DFT results

ordered HfS₁.₅Te₀.₅ (space group C2/m), free-standing 2D crystal, 2 layers thick
functional: r2SCAN+D3(BJ)
electron affinity: 4.9 eV

TiMoN₂ (space group P6₃/mmc), Mo-site Nb (NbMo), 1/8 substitution
functional: PBEsol
density of states within about 0.4 eV of the Fermi level: 0.411 states/eV per atom

Rb₃PoH (space group R-3m), neutral H vacancy (VH), 35 atoms per supercell, pure elements as reference
functional: PBEsol
formation energy: 1.0 eV

FePd₂Cu (space group P4/mmm), (110) surface plane, thickness t = 7.7 Å
functional: optPBE-vdW
work function: 4.9 eV

RbLiCd₃O₄ (space group Cm), (010) surface plane, thickness t = 5.5 Å
functional: HSE06
electron affinity: 3.2 eV

Ag₂AsSe₃ (space group Imm2), (010) surface plane, thickness t = 18.0 Å
functional: PBEsol
work function: 5.2 eV

CdAl4P4Se (space group R3m), neutral Al vacancy (site 4 of 4), 40-atom cell, from the pure elements
functional: SevenNet-l3i5+D3(BJ) (machine-learned potential)
formation energy: 4.4 eV

Ta6W2SeSTe14 (space group Pm)
functional: rev-vdW-DF2
volume: 26 Å³/atom

WRu₂Ga (space group P4/mmm)
functional: r2SCAN+SOC
formation energy: -0.2 eV/atom

TaNi₄P₂ (space group P4₂/mnm), (001) surface plane, thickness t = 8.7 Å
functional: PBEsol
work function: 4.8 eV

SrRuNiO₆ (space group P312), (11-20) surface plane, thickness t = 5.0 Å
functional: LDA+SOC
electron affinity: 6.2 eV

Sc₅As₃Se₃ (space group Pmm2)
functional: rMS-RPBEl
formation energy: -1.1 eV/atom